DFT results

Formula & Space group & Functional & Remark & Density of electronic states g(E) within roughly 0.4 eV on either side of the Fermi level [states/eV per atom] \\
\hline
Y2Pt3AlSi4 & P-4m2 & HSE12s & doubtful & 0.221 \\